First-principles data

With r²SCAN ΔSCF on r²SCAN+rVV10 geometries, we obtain for a surface Al atom (bonded to 3 O, and to Cl of the adsorbate; 0.4 Å above the adsorbate-free surface's top heavy atom; one of 2 alike) beside intact adsorbed AlMeCl2 on bare α-Al2O3(0001) (coverage 0.73 per nm²) (remark: its lab check passed, but had no case like this; its calibration, in a metal, may not carry over) an Al 2p3/2 BE (vs. E_vac of the adsorbate-free surface, one-point calibration to experiment) of 79.09 eV.
Calculations on an Al atom (bonded to 2 C, and to F of the surface) of intact adsorbed AlEt3 on fluorinated monoclinic HfO2(-111) with a surface F density of 18.3 × 10¹⁴ cm⁻² (at a coverage of 0.76/nm²) with r²SCAN ΔSCF on r²SCAN+rVV10 geometries (remark: its lab check passed, but had no case like this; the surface is metastable, as it has a lower form; partly dissociated, with a bond stretched by over 18%; its calibration, in a metal, may not carry over; a bond of the surface opens) yield an Al 2p3/2 BE (vs. E_vac of the adsorbate-free surface, one-point calibration to experiment) of 80.14 eV.